First-principles data

Calculations on Al_B in Ca₂IrB (#160) (1 in 13) with r2SCAN yield a near-Fermi-level density of states (DOS, window half-width ≈ 0.4 eV) of 0.537 states/eV per atom.